In2Sb3 (space group No. 166) was studied in r2SCAN+rVV10, where its ΔH_f equals -0.1 eV per atom. LiMnSnS4 (space group No. 74) was studied in r²SCAN, where its ΔH_f equals -0.9 eV per atom. BaSmCuTeSe2 (space group No. 63) was studied in r2SCAN+rVV10, where its ΔH_f equals -1.7 eV per atom. K2ReI2Br4 (space group No. 12) was studied in r2SCAN+rVV10, where its ΔH_f equals -1.0 eV per atom.